Simulation summary

* KFeMo2O8 (P-3m1, No. 164): r2SCAN+U magnetic moment 0.00 Bohr magnetons per atom